Calculated properties

compound	symmetry	system	method	frequency below which heat is carried (50%) [cm-1]	frequency below which heat is carried (90%) [cm-1]
trigonal BaPdWO6	P312	at 600 K	r²SCAN	52	208
orthorhombic Ca2GaSbSe5	Cmc21	at 300 K	r2SCAN+rVV10	40	127
MnVO(PO4)	P-1	at 300 K	r2SCAN+U	70	204
DyNiBi	F-43m	at 600 K	r²SCAN	67	117
SrCaSeS	R3m	at 300 K	r2SCAN+rVV10	69	138
orthorhombic KNd2CuS4	Cmcm	at 600 K	r²SCAN	40	102
monoclinic Mn2TiSe4	Cm	at 300 K	r²SCAN	48	113
trigonal SrZrWO6	P-31c	at 300 K	r²SCAN	52	159